Within r2SCAN+rVV10 with HSE06 band edges, CoGe(100)/CaPtF6(01-12) (remark: this method failed a lab check: a barrier's change between two metals on one substrate) is found to have a Schottky barrier Φ_n of 1.41 eV and a Schottky barrier Φ_p of 3.23 eV.
P63/mmc Tm(10-11) on Im-3m W(110), fit 2 was studied in r2SCAN+rVV10, where its ideal work of separation equals 3.73 J m⁻², its shortest interfacial contact distance equals 2.80 Å and its contact potential difference equals -1.55 eV.